Calculated properties

According to rev-vdW-DF2, Ge_Al (site 2 of 5) in Ti2NbAl9 (C2/m) (1-in-27 replacement) (remark: doubtful: it includes the strain energy of another functional's geometry) has a substitution energy of 0.14 eV.

According to r²SCAN, Pd_Rh in MgScRhZn (F-43m) (1-in-8 replacement) has a substitution energy of -0.22 eV.

At the PET-OMat-S (machine-learned potential) level, Ga substituting for Al (12-fold site) in CoAl4 (I4/mmm) (1 in 36) shows a substitution energy of 0.10 eV.

According to PBEsol, Pd_Co in ZrCo2BSi (I4mm) (1-in-10 replacement) has a substitution energy of 0.55 eV.

According to r²SCAN, Ta_Mo in Cs3MoO3F3 (R3) (1-in-4 replacement) has a substitution energy of -0.56 eV.

According to r²SCAN+SOC, Ge substituting for C (site 1 of 2) in Hf8C3N4 (C2/m) (1 in 6) (remark: doubtful: it includes the strain energy of another functional's geometry) has a substitution energy of 4.40 eV.

According to PET-MAD-S 1.6 (machine-learned potential), Si_Sn in SnGe11 (R3) (1-in-4 replacement) has a substitution energy of -0.13 eV.

According to r²SCAN, Sr_Ta in L21 TaCo2Al (1-in-8 replacement) has a substitution energy of 4.22 eV.

At the r²SCAN+SOC level, Al_Cd in Cu2CdO4 (I41/a) (1-in-4 replacement) shows a substitution energy of -3.15 eV.

According to PBEsol, Ag substituting for Zn in ScPt6Zn (P4/mmm) (1 in 4) has a substitution energy of 1.68 eV.

According to TM, Na_Si in hexagonal MoSi2 (1-in-18 replacement) (remark: doubtful: it includes the strain energy of another functional's geometry) has a substitution energy of 3.34 eV.

At the LDA level, Sn_Al in In2GaAlAs4 (R3m) (1-in-4 replacement) (remark: doubtful: it includes the strain energy of another functional's geometry) shows a substitution energy of 1.18 eV.

At the r²SCAN+SOC level, Ge_Si (next to 1 Mo, 5 Si and 4 W) in HfW2MoSi8 (Fmmm) (1-in-16 replacement) (remark: doubtful: it includes the strain energy of another functional's geometry) shows a substitution energy of 0.63 eV.

According to PET-OMat-S (machine-learned potential), Ga_Si in HfRu2Si2 (I4/mmm) (1-in-10 replacement) has a substitution energy of 1.36 eV.

At the PBEsol level, N_O (4-fold site) in NiCu3O6 (Cmmm) (1-in-18 replacement) (remark: doubtful) shows a substitution energy of 2.63 eV.

At the PBEsol level, Ge substituting for Al in LaCo4Al (P-6m2) (1 in 6) shows a substitution energy of -0.44 eV.

According to r²SCAN+SOC, Na substituting for Nb (12-fold site) in Nb5Te4 (I4/m) (1 in 15) has a substitution energy of 2.02 eV.

According to r²SCAN+SOC, Sr_Lu in Lu3TlC (Pm-3m) (1-in-24 replacement) has a substitution energy of 1.98 eV.

According to r²SCAN+SOC, Mg_Ti in TiWSi (Pnma) (1-in-8 replacement) has a substitution energy of 1.90 eV.

At the HSE06 level, Ni substituting for Al in Ca4Al6O13 (I-43m) (1 in 12) shows a substitution energy of 5.95 eV.

At the r²SCAN level, Br_Se (next to 2 Cd and 2 Zn) in Cd3Zn5S5Se3 (Cm) (1-in-6 replacement) shows a substitution energy of 1.39 eV.

According to PBEsol, Se_S in a sheet of YSI (1-in-12 replacement) has a substitution energy of 0.49 eV.

At the SOGGA level, Cd_Pt in L12 Pt3In (Pm-3m) (1-in-24 replacement) shows a substitution energy of -0.04 eV.

According to HSE06, Cd_Al in BiAlO3 (P4mm) (1-in-8 replacement) (remark: doubtful: it includes the strain energy of another functional's geometry) has a substitution energy of 7.52 eV.